Computed values

We ran HSE06 on CdBiO3 (space group R3) and found that its bulk modulus B is 114 GPa.